First-principles data

Q: What does DFT (r2SCAN) give for In3AlGa2As3Sb3 (space group P31m)?
A: The volume is 29 A^3/atom.